DFT results

YMoN3 (P21/m) by DFT (PBEsol) → formation energy -1.00 eV per atom
Be2HgZn3S6 (C2, #5) by PET-MAD-S 1.6+D3(BJ) (machine-learned potential) → formation energy -0.99 eV per atom
scheelite-type LuVO4 (I41/a) by MS-PBEl (remark: doubtful: it includes the strain energy of another functional's geometry) → formation energy -2.88 eV per atom
CoNi2Si6 (C2/m, #12) by r2SCAN+rVV10 (remark: doubtful: it includes the strain energy of another functional's geometry) → formation energy -0.43 eV per atom
NaLi2Ba3SbBi2 (Amm2, #38) by MACE-MPA-0 (machine-learned potential) → formation energy -0.80 eV per atom
Mn3Fe3Ni4 (P4/mmm, #123) by DFT (PBEsol) (remark: doubtful) → formation energy -0.01 eV per atom
LaYAsSb (R3m) by r2SCAN+SOC (remark: doubtful: it includes the strain energy of another functional's geometry) → formation energy -1.64 eV per atom
Al2SnI4Br2 (P1, #1) by r2SCAN+D3(BJ) → formation energy -0.95 eV per atom
Fe3Al2B2 (Cmmm) by SevenNet-0 (machine-learned potential) → formation energy -0.47 eV per atom
Ag3Cu4 (Cm) by vdW-DF3-opt2 (remark: doubtful: it includes the strain energy of another functional's geometry) → formation energy 0.09 eV per atom
Ti8Al2C3N3 (P-3m1, #164) by PET-OMat-S (machine-learned potential) → formation energy -1.16 eV per atom
Ra4Mg4Sb3PH4 (P3m1, #156) by SOGGA → formation energy -0.67 eV per atom
Zr2Zn3Al2Sn (F222) by SevenNet-l3i5 (machine-learned potential) → formation energy -0.41 eV per atom
Pb6Se5Te (C2/m, #12) by HSE06 hybrid DFT (remark: doubtful: it includes the strain energy of another functional's geometry) → formation energy -0.58 eV per atom
PtPd8 (I4/mmm) by HSE06 hybrid DFT (remark: doubtful: it includes the strain energy of another functional's geometry) → formation energy -0.01 eV per atom
CrFeCoGa (F-43m, #216) by MACE-MPA-0 (machine-learned potential) → formation energy -0.07 eV per atom
HfTa2AlC2 (P6_3/mmc, #194) by DFT-LDA (remark: doubtful: it includes the strain energy of another functional's geometry) → formation energy -0.76 eV per atom
Hg6Cd2Se3STe4 (Pm) by TM (remark: doubtful: it includes the strain energy of another functional's geometry) → formation energy -0.17 eV per atom
W2ReMoS6Se2, sheet by PET-OMAD-S (machine-learned potential) → formation energy -0.74 eV per atom
Ru4CuAl5 (P4/m) by vdW-DF2 (remark: doubtful: it includes the strain energy of another functional's geometry) → formation energy -0.62 eV per atom
MgTi2C (P63/mmc) by r2SCAN meta-GGA → formation energy -0.57 eV per atom
Ti4Mo3 (R-3m, #166) by HSE06 hybrid DFT (remark: doubtful: it includes the strain energy of another functional's geometry) → formation energy 0.00 eV per atom
Na4SeS3 (P3m1, #156) by HSE06 hybrid DFT → formation energy -0.91 eV per atom
Ca2Ag (P-62m, #189) by r2SCAN+SOC (remark: doubtful: it includes the strain energy of another functional's geometry) → formation energy -0.22 eV per atom
W5Mo3 (R32, #155) by DFT (PBEsol) → formation energy 0.08 eV per atom
WReS4, nanosheet by optB88-vdW → formation energy -0.65 eV per atom
Hf3Ni4Ge2Si2 (Immm, #71) by HSE06 hybrid DFT → formation energy -0.83 eV per atom
In4TeS3 (Fmm2, #42) by r2SCAN meta-GGA → formation energy -0.52 eV per atom
TaW2S5Se (Cm, #8) by optB88-vdW → formation energy -1.07 eV per atom
Ag2LiPO4 (I-4, #82) by RPA@r2SCAN → formation energy -1.67 eV per atom
MoPd3Se8 (R-3, #148) by AM05 (remark: doubtful: it includes the strain energy of another functional's geometry) → formation energy -0.29 eV per atom
IrRhGe4 (I4_1/amd, #141) by PET-MAD-S 1.6 (machine-learned potential) → formation energy -0.26 eV per atom